{"formula": "Sn₅GeSi₄", "sg": "Cm", "case": "neutral Li interstitial, 30 atoms per supercell, pure elements as reference", "xc": "PET-OMAD-S (machine-learned potential)", "formation energy [eV]": -0.3}